First-principles data

r²SCAN+rVV10 run on Sb_Se in free-standing monolayer 1T-SnSe2 (remark: depends on the cell's size; such values missed their lab check) finished: trap level Et − Ev (0/1-) = 1.09 eV, trap depth Ec − Et (0/1-) = 0.01 eV, Fermi-level position of the 0/-1 charge-state transition, with the vacuum level as zero = -5.24 eV
r²SCAN molecular dynamics run on Si(100)-(2×1), with one Br on each dimer atom, one impact of a neutral 35 eV Ar atom, incident along the normal, aimed at a point 0.1 Å from the highest atom, which is Br, on a line that passes 0.10 Å from Br 2.1 Å above the top and 0.70 Å from Si at the top, slab at 0 K, depths below the host's highest atom, negative above it (remark: one trajectory, not a mean) finished: distance between the projectile and the closest atom at time 39 fs = 3.04 Å, distance between the projectile and the closest atom at time 51.3 fs = 4.19 Å
BEEF-vdW on rev-vdW-DF2 geometries run on Pd(111) (clean surface), ordered monolayer of the amine C6H7N (R-NH2 → RNH2*, R = phenyl) (remark: not checked against measurements; r2SCAN+rVV10's magnetism here may be an artefact; a small difference, which magnifies errors; at one density or more, not every molecule is bonded to the surface; at one density or more, without spin, though the layer may be magnetic) finished: reaction energy per additional molecule as coverage goes from 4.36 to 5.09 nm⁻² (negative if favourable) = 0.8 eV
DD-r²SCAN run on sapphire (Al2O3), substitutional yttrium on the aluminum site next to substitutional yttrium on the aluminum site, most stable geometry for each charge state (remark: the supercell may bias an open shell's anisotropy; not checked against measurements) finished: lowest principal elastic dipole moment at charge -1 and EF = Ev (positive sign: defect expands the lattice) = 31.0 eV, P2 (principal elastic dipole components ordered P1 ≤ P2 ≤ P3, positive = expansive), q = -1, EF = E_VBM = 55.0 eV, P1 in the -1 charge state for EF = Ev (elastic dipole principal values ordered P1 ≥ P2 ≥ P3, positive for dilatation of the crystal) = 64.4 eV
PBE0-D3(BJ) on r²SCAN+rVV10 geometries run on P-doped amorphous SiO2 (PSG) with eight Si atoms for every P atom (simulation cell Si32P4O74), reaction Si-O + CH3OH → Si-OCH3 + H-O of one molecule with one Si-O bond, attack on Si bonded to 4 O, cleaving one typical 1.61 Å bond to O that bridges 2 Si at 132° (remark: the same calculation in r2SCAN+rVV10 missed its lab check on reaction energies; the glass is a bond-switching model) finished: reaction energy relative to the gas-phase molecule and the pristine glass (negative = exothermic) = 0.79 eV
PBEsol ΔSCF on HSE06 geometries run on SiO2-on-silicon system with (111) substrate orientation, Si atom (bonded to 1 H at 1.50 Å and 4 O at 1.65 to 1.78 Å; bonded to the added H; 5.1 Å into the amorphous SiO2 from the other interface) at interstitial H (charge -1; 6.0 Å into the amorphous SiO2 from the interface) in a stack (remark: atoms' shifts narrowly missed their lab check; one small model of the interface; the frozen core made Si's shifts 12% too large in test molecules) finished: ΔEB(Si 2p) relative to the same atom in the defect-free system = -1.90 eV, Si 2p binding-energy shift excluding final-state screening, vs. the same atom with no defect = -1.61 eV, final-state contribution to the Si 2p core-level shift relative to the same atom without the defect = -0.29 eV
RPBE run on Ta diffusion along the coincidence interface of Cu(111) with β-Si3N4(0001), matched at 9:1 surface cells, rotated by 0°, Si3N4 strained by -0.3% and -0.3% (remark: the same calculation in r2SCAN missed its lab check; an idealized interface) finished: energy change on segregation from the lowest-energy site in bulk Cu (negative if energetically favourable) = -0.77 eV
r²SCAN+rVV10 run on vacancy-compensated Sc-doped ZrO2 in the antipolar Pbca structure, 12.5% Sc on cation sites, 3.12% V_O on O sites, εxx = εyy = 0% referred to the polar phase's (001) plane, this phase's own lowest-energy orientation, one SQS realization, Zr28Sc4O62 finished: effective coordination number of Sc = 6.4, average length of bonds to Sc = 2.144 Å, effective coordination number of Zr = 6.6, average length of bonds to Zr = 2.144 Å, effective coordination number of O = 3.4, average length of bonds to O = 2.145 Å
DFT (PBEsol) run on polar orthorhombic (Pca21) HfO2 with Mg on 6.25% of the cation sites and compensating vacancies on 3.12% of the O sites, biaxially strained (-2%) (001) film, one Hf30Mg2O62 special quasi-random supercell, monodomain state, direction 1 the long axis and direction 3 the polar axis, with P measured from fluorite (remark: not checked against measurements) finished: C44 = 69 GPa, C55 = 83 GPa, C66 = 114 GPa
DFT (LDA) run on TiO2/SnO2 superlattice (anatase structure, (001) orientation), I-4m2 phase, stress-free 5/1 cation-layer sequence, a ≤ b along the ideal anatase cell axes (remark: not checked against measurements) finished: lattice parameter a = 3.764 Å, lattice constant b = 3.764 Å, c lattice parameter = 9.709 Å, formula unit volume Vfu = 34.40 Å^3
PBEsol on rescaled r²SCAN geometries (VASP) run on CdSe in P63mc, Al on Cd's site at the I2 stacking fault on (0001), charge +1 (remark: not checked against measurements; uncertain by about 0.01 eV from the potential step across the fault) finished: dopant segregation energy at the site closest to the fault plane, taken from the side of the polar fault with the lower dopant energy, negative values meaning segregation is favored = 0.023 eV, minimum segregation energy over sites near the planar fault, for the side of the polar fault on which the defect has the lower energy, negative if bound to the fault = -0.004 eV
DFT (r2SCAN) run on tantalum carbide TaC in Fm-3m, phosphorus at an interstitial site, most stable site: P substituting for C with the C atom pushed out, P with 1 C neighbours, C atoms relaxed off their lattice sites finished: smallest ħω of the three localized P modes in a rigid host lattice = 51 meV, P LVM energy (middle of 3 modes, fixed host) = 56 meV, highest vibrational mode energy ħω of P (host atoms fixed) = 57 meV